Simulation summary

Calculations on mitrofanovite Pt$_{3}$Te$_{4}$ with r2SCAN+rVV10 yield a rms displacement at 298 K (Pt, c) of 0.084 Å, a rms displacement at 298 K (Pt, perpendicular to c) of 0.070 Å, a rms displacement at 298 K (Te, c) of 0.087 Å and a rms displacement at 298 K (Te, perpendicular to c) of 0.078 Å.

Calculations on La(CN$_{2}$)F [Cmcm] with r2SCAN yield a rms displacement at 298 K (N, a) of 0.100 Å, a rms displacement at 298 K (N, b) of 0.082 Å, a rms displacement at 298 K (N, c) of 0.096 Å, a rms displacement at 298 K (F, a) of 0.106 Å, a rms displacement at 298 K (F, b) of 0.111 Å and a rms displacement at 298 K (F, c) of 0.107 Å.